MACE-MPA-0 (machine-learned potential) run on Ni₂NbPO₇ (Cm) (remark: not the ground state) finished: lowest q = 0 optical phonon frequency ν_opt (minus sign if imaginary) = 95.79 cm⁻¹
MACE-MPA-0 (machine-learned potential) run on YCuMo2O8 (P-1) finished: lowest q = 0 optical phonon frequency ν_opt (minus sign if imaginary) = 49.24 cm⁻¹